First-principles data

AsGa3PSb (P3m1, no. 156) by r2SCAN => calculated gap between filled and empty levels 0.019 eV
rock salt CrN (Fm-3m, no. 225), Na-on-Cr substitution (Na(Cr)), 1 of 16 replaced by BEEF-vdW (remark: not the ground state; doubtful) => net spin moment of the cell 35.3 μB
V3Mo8 (C2/m), (100) surface, 14.1 Å film by r2SCAN => work function 4.32 eV
tin sulfide (SnS2) (I-42d, no. 122) by sX-LDA => calculated band gap 2.64 eV [lab value: SnS2 (P-3m1): band gap 2.17 eV]
GeSi5VW2 (I4mm, no. 107), Ta-on-vanadium substitution (Ta(V)), 1 of 4 replaced by PBEsol+DMFT => largest lasting moment of a d shell in the paramagnet 0.165 μB, largest instantaneous moment of a d shell 1.838 μB
intermetallic Pt3Al2 (P63/mmc, no. 194), (0001) surface plane, 6.5-Å-thick slab by PBEsol => calculated band gap 0.00 eV
potassium sodium mercury arsenide (K2Na2HgAs2) (R-3m, no. 166), (11-20) surface plane, 10.6-Å-thick slab by HSE03 (remark: doubtful: it includes the strain energy of another functional's geometry) => surface energy 0.26 J/m²
cesium copper selenide (CsCu5Se3) (Pmma, no. 51), (100) surface plane, 14.9-Å-thick slab by vdW-DF2 (remark: doubtful: it includes the strain energy of another functional's geometry) => surface energy 0.37 J/m²
PbCd5S3Te3 (Cm), neutral Te vacancy (next to 2 Cd and 2 Pb), 36-atom cell by LDA => calculated widest gap near the Fermi level 0.501 eV, calculated gap between filled and empty levels 0.501 eV
ZrPd14Sn (P4/mmm) by HSE06 => density of states within about 0.4 eV of the Fermi level 0.608 states/eV per atom
ScGe (Pnma) by r2SCAN => lattice constant a 7.484 Å, lattice constant b 3.750 Å, lattice constant c 5.427 Å, density 5.128 g/cm³, mean distance to the nearest neighbour 2.664 Å, shortest distance between two atoms 2.575 Å
intermetallic Pt4Ni5 (I4/mmm, no. 139), (100) surface plane, 15.6-Å-thick slab by HSEsol (remark: doubtful: it includes the strain energy of another functional's geometry) => surface energy 1.71 J/m²
C4NZr5 (Immm, no. 71), (010) surface plane, 7.0-Å-thick slab by HSE06 (remark: doubtful: it includes the strain energy of another functional's geometry) => surface energy 1.73 J/m²
magnesium tantalum sulfide (MgTa2S4) (Imm2, no. 44), P-on-S substitution (P(S)) (4-fold site), 1 of 20 replaced by PBEsol => substitution energy 1.53 eV
intermetallic NbVMn2 (P4/mmm, no. 123), (110) surface plane, 8.3-Å-thick slab by PBEsol (remark: doubtful) => surface energy 2.95 J/m²
rubidium sodium rhodium fluoride (Rb2NaRhF6) (Fm-3m, no. 225), (110) surface plane, 6.0-Å-thick slab by HSE06 => calculated band gap 4.29 eV
BaSe2O5 (C2/c), sheet, 2 layers by TASK => calculated smallest direct gap 4.188 eV
MgHfNiCu (F-43m), Mn substituting for Cu, 1 in 8 by mBEEF (remark: doubtful: it includes the strain energy of another functional's geometry) => substitution energy 0.84 eV
Br4Cl2HfIn2 (C2/m, no. 12) by HSE06 => calculated band gap 3.69 eV
MgAgF4 (P21/c), (001) surface, 13.5 Å film by r2SCAN => density of states within about 0.2 eV of the Fermi level 0.571 states/eV per atom
Br2S2Zr, ultrathin sheet by r2SCAN-L => ionization potential 6.28 eV
F2H2OV2 (C2/c, no. 15) by r2SCAN => shear modulus (Hill average) 40.87 GPa, Young's modulus (Hill average) 104.5 GPa, largest spin moment on one atom 1.562 μB, Poisson's ratio (Hill average) 0.279, longitudinal speed of sound in a polycrystal 6.228 km/s, transverse speed of sound in a polycrystal 3.450 km/s
GeSeSnTe (R3m, no. 160), neutral antisite Te on the Sn sublattice (Te(Sn)), 28-atom host supercell, chemical potentials taken from the elemental phases by optB88-vdW (remark: doubtful: it includes the strain energy of another functional's geometry) => formation energy 1.96 eV
As2O3 (P21), sheet, 1 layer by rVV10 => cleavage energy 0.34 J/m²